{"formula": "GaNbN2", "sg": "R3m", "xc": "HSE06+D3", "computed band gap [eV]": 0.8}
{"formula": "Cs2BeSiO4", "sg": "F-43m", "xc": "DD-r2SCANH with spin-orbit coupling", "computed band gap [eV]": 8.8}
{"formula": "beta-ZnMoO4", "xc": "HSE", "computed band gap [eV]": 3.5, "observed": "band gap 3.22 eV (wolframite)"}
{"formula": "LiYTe2", "sg": "I41/amd", "xc": "an optimally tuned hybrid with spin-orbit coupling", "computed band gap [eV]": 1.6}